Computed values

Formula & Space group & System & Theory & Remark & Vacuum work function [eV] \\
\hline
As2 S1 Sc3 & - & slab cut parallel to the (010) plane, around 8 angstroms thick, outermost scandium swapped out for aluminum & PBEsol & doubtful & 4.72 \\
Rh3Al4 & R-3m & (10-11) surface, 10.7 Å film & vdW-DF3-opt1 & - & 4.34 \\
Pb3 Yb1 & - & slab cut parallel to the (111) plane, around 8 angstroms thick, outermost lead swapped out for tin & HISS & - & 3.79 \\
Zr4CN3 & P-3m1 & (10-10) surface, 13.8 Å film & PBEsol & - & 3.21 \\
rhombohedral Ba1 Ge1 Pt1 Sr1 & R3m, no. 160 & (11$\bar{2}$0)-oriented surface, 11.0 Å thick & HSE06 & - & 2.79 \\
La2Ni4P3 & I-4m2 & (100) surface, 7.9 Å film & r2SCAN & - & 3.69 \\
tetragonal N1 Nb1 Zr1 & P4/nmm, no. 129 & (110)-oriented surface, 9.3 Å thick & r2SCAN+rVV10 & - & 3.82 \\
orthorhombic N1 P1 Ti3 & Cmcm, no. 63 & (110)-oriented surface, 9.1 Å thick & HSE06 & - & 3.73 \\
rhombohedral Hf2 Mg3 & R$\bar{3}$m, no. 166 & (11$\bar{2}$0)-oriented surface, 7.9 Å thick & LDA & - & 3.11 \\
CaCuZnAl & R3m & (11-20) surface, 4.2 Å film & r2SCAN+D3(BJ) & - & 3.77 \\
Ba3Ca & P4/mmm & (110) surface, 6.8 Å film & r2SCAN & - & 2.34 \\
Hf6VZn5 & Cmmm & (010) surface, 20.8 Å film & PBEsol & - & 4.19 \\
orthorhombic Ir1 Sc1 Y1 & Pnma, no. 62 & (001)-oriented surface, 12.8 Å thick & HSE06 & - & 2.95 \\
trigonal Co1 Fe1 Mn1 Ni1 & P3m1, no. 156 & (11$\bar{2}$0)-oriented surface, 7.3 Å thick & BEEF-vdW & doubtful & 4.41 \\
NbCrSi & P-62m & (10-10) surface, 5.7 Å film & HSEsol & - & 4.25 \\
In5 Ti2 & - & slab cut parallel to the (100) plane, around 10 angstroms thick, outermost indium swapped out for gallium & r2SCAN & doubtful & 4.22 \\
tetragonal Ag2 Mg3 Rh1 & P4/mmm, no. 123 & (101)-oriented surface, 9.1 Å thick & MS1 & - & 3.75 \\
Mn3 Rh1 & - & slab cut parallel to the (111) plane, around 8 angstroms thick, outermost manganese swapped out for iron & HSEsol & doubtful: the cells may be in different spin or electronic states, so their differences needn't come from the stated change & 4.63 \\
rhombohedral Ag2 Al1 In1 Sc4 & R$\bar{3}$m, no. 166 & (10$\bar{1}$0)-oriented surface, 4.2 Å thick & r2SCAN & - & 3.58 \\
Sc2Cu2In & P4/mbm & (100) surface, 14.3 Å film & HSE06 & - & 3.38 \\
tetragonal Ba1 Ga3 Mg1 & I$\bar{4}$m2, no. 119 & (100)-oriented surface, 13.5 Å thick & HISS & - & 3.48 \\
monoclinic Ag1 In1 Ti1 & C2/m, no. 12 & (100)-oriented surface, 7.1 Å thick & PBEsol & - & 4.19 \\
Ni1 Pd1 Ta1 Te3 & - & neutral missing Ta atom ($\mathrm{v_{Ta}}$) in a sheet, supercell of 36 atoms & HSE03 & - & 4.80 \\
Ba2PdGe & R3m & (11-20) surface, 6.7 Å film & r2SCAN+SOC & - & 2.59 \\